Computed values

Within TASK, ordered MnSe₀.₁₂₅Te₀.₈₇₅ (space group P3m1, no. 156) (remark: not the ground state) is found to have a largest local magnetic moment (spin contribution) of 4.618 μ_B.

RbCrS₂ (space group R3m, no. 160) (-2% biaxial strain in the (10-10) plane) was studied in HSE06, where its largest local magnetic moment (spin contribution) equals 3.031 μ_B, its elastic strain energy equals 7.022 meV atom⁻¹ and its avg. in-plane stress (+ = tension) equals -2.674 GPa.

Within PBEsol+U+SOC, NiSc₂S₄ (space group C2/m, no. 12) (remark: not the ground state) is found to have a largest local magnetic moment (spin contribution) of 1.554 μ_B and a maximum absolute site-resolved orbital moment m_orb of 0.167 μ_B.

Within PBEsol+SOC, MnS (manganese sulfide) (space group Cmc2₁, no. 36) is found to have a largest local magnetic moment (spin contribution) of 3.870 μ_B and a maximum absolute site-resolved orbital moment m_orb of 0.005 μ_B. Experiment gives MnS (α, Fm-3m) an ordered moment of 5 μB (for Mn, 4.2 K).

MgCuF4 (space group P21/c) was studied in r2SCAN+SOC, where its largest local magnetic moment (spin contribution) equals 0.785 μ_B and its maximum absolute site-resolved orbital moment m_orb equals 0.047 μ_B.

Within vdW-DF-cx, CaMgVI₆ (space group P312, no. 149) (+2% biaxial strain in the (0001) plane, other dimensions held) is found to have a largest local magnetic moment (spin contribution) of 2.815 μ_B.

MnMgC₂O₆ (space group R3̄, no. 148) was studied in PBEsol, where its largest local magnetic moment (spin contribution) equals 4.345 μ_B.

MgVI₄ (space group P2/m, no. 10) was studied in rVV10, where its largest local magnetic moment (spin contribution) equals 2.741 μ_B.